{"compound": "zinc-blende Si0.5Ge0.5", "space_group": "F-43m, No. 216", "system": "+1% equibiaxial strain in (001)", "method": "PBEsol", "density [g/cm³]": 3.891, "mean distance to the nearest neighbour [Å]": 2.408, "shortest distance from Ge to its first shell of neighbours [Å]": 2.408, "longest distance from Ge to its first shell of neighbours [Å]": 2.408, "strain normal to the (001) plane [%]": -0.762}
{"compound": "monoclinic ordered Ge0.3Si0.7", "space_group": "Cm, No. 8", "system": "(100) in-plane biaxial strain of +2%, no out-of-plane cell relaxation", "method": "PBE0@PBE", "computed smallest direct gap [eV]": 2.098}
{"compound": "tetragonal Rb2LiBiCl6", "space_group": "P4/mmm, No. 123", "method": "PBE+D3(BJ)", "mean electron mass [m_e]": 0.20}
{"compound": "monoclinic Sc3In2AlN6", "space_group": "C2/m, No. 12", "system": "+3% equibiaxial strain in (001)", "method": "LDA", "hole mass (harmonic mean over directions) [m_e]": 0.594}
{"compound": "tetragonal Ti5CoAl10", "space_group": "P4mm, No. 99", "method": "r2SCAN", "density of states within about 0.4 eV of the Fermi level [states/eV per atom]": 0.505}
{"compound": "In2NP", "space_group": "P3m1", "method": "PBE", "density [g/cm³]": 5.433, "mean distance to the nearest neighbour [Å]": 2.295, "lattice constant a [Å]": 3.877, "lattice constant c [Å]": 6.447, "mean distance from the In site to its first shell of neighbours [Å]": 2.344}
{"compound": "orthorhombic Mo2Co3Ni3", "space_group": "Pmmm, No. 47", "method": "MACE-MPA-0 (machine-learned potential)", "volume [Å³/atom]": 11.7}
{"compound": "tetragonal NiCuAl2", "space_group": "P4/mmm, No. 123", "system": "+4.5% equibiaxial strain in (001)", "method": "PBE", "lattice constant a [Å]": 3.060, "lattice constant c [Å]": 5.606, "density [g/cm³]": 5.575, "mean distance to the nearest neighbour [Å]": 2.563, "shortest distance from Al to its first shell of neighbours [Å]": 2.548, "longest distance from Al to its first shell of neighbours [Å]": 3.060}
{"compound": "trigonal ordered Sn0.125Si0.875C", "space_group": "P3m1, No. 156", "system": "-1% strain applied along the [0001] axis", "method": "PBEsol", "mean transverse strain [%]": 0.114}
{"compound": "L12 Ni3Si", "method": "PBE", "volume [Å³/atom]": 10.8}
{"compound": "ZrFeAl", "space_group": "Amm2", "method": "PBE", "largest spin moment on one atom [μB]": 1.830}
{"compound": "rhombohedral Hf2Nb3N5", "space_group": "R-3m, No. 166", "method": "LAK", "density of states within about 0.2 eV of the Fermi level [states/eV per atom]": 0.387}